Computed values

* NaGaTe2 (space group No. 140), on the lattice of AgGaTe2: DFT-PBEsol mean distance to the nearest neighbour 2.836 Å, mean distance from the Na site to its 6 nearest neighbours 3.016 Å
* NbSnS2Se2 (space group No. 8): r²SCAN+D3(BJ) shortest distance from Se to its first shell of neighbours 2.608 Å, longest distance from Se to its first shell of neighbours 2.782 Å
* Hf3TiB4 (space group Cmmm), at 3 GPa: DFT-PBEsol calculated band gap 0.00 eV
* Mg5Zn2O7 (space group No. 139): DFT-PBE lowest optical phonon at the zone centre (negative if imaginary) 88.30 cm⁻¹
* CoCuAl6 (space group No. 187): DFT (LDA) volume 14.0 Å³ per atom
* ZrSnSe4 (space group No. 65), at 6 GPa: WC density of states within about 0.2 eV of the Fermi level 0.173 states/eV per atom
* PtPdGeSi (space group No. 11): DFT-PBE density of states within about 0.2 eV of the Fermi level 0.284 states/eV per atom
* Al4P3As (space group No. 160), +6.75% shear strain between [1-100] and [0001]: GFN1-xTB (tight binding) energy relative to the unstrained cell 9.887 meV/atom, shear stress 2.233 GPa
* In2AlN3 (space group R3): DFT-PBE energy of formation -0.31 eV per atom
* Cu2CoSnS4 (space group Fmm2), +3% uniaxial strain along [010], other dimensions held: DFT-PBEsol mean distance to the nearest neighbour 2.276 Å, shortest distance from Co to its first shell of neighbours 2.230 Å, longest distance from Co to its first shell of neighbours 2.231 Å
* Sn4Se3Te (space group No. 6): rev-vdW-DF2 energy of formation -0.42 eV per atom
* La2FeAlO6 (space group No. 123), at 6 GPa: WC density of states within about 0.2 eV of the Fermi level 0.258 states/eV per atom, spin polarisation near the Fermi level -57.03 %
* SrAuBi (space group No. 194), +1% biaxial strain in the (10-10) plane, other dimensions held: DFT-PBE energy relative to the unstrained cell 1.517 meV/atom, mean in-plane stress, positive in tension 0.864 GPa
* Ti3GeO8 (space group No. 156): PBE+U (remark: doubtful) hole mass (harmonic mean over directions) 1.443 m_e
* In3AlO6 (space group No. 146), +0.8% biaxial strain in the (0001) plane: SevenNet-l3i5 (machine-learned potential) energy relative to the unstrained cell 1.640 meV/atom, mean in-plane stress, positive in tension 2.736 GPa
* Al2PSb (space group P-4m2), +1.2% uniaxial strain along [100]: PBE+D3 lowest optical phonon at the zone centre (negative if imaginary) 96.21 cm⁻¹